{"formula": "RbYSeTe", "sg": "R3m", "xc": "DFT (PBEsol)", "average electron effective mass [m_0]": 0.48}
{"formula": "monoclinic Ag2CdSiSe2S2", "sg": "Pc", "xc": "MS-PBEl", "average electron effective mass [m_0]": 0.17}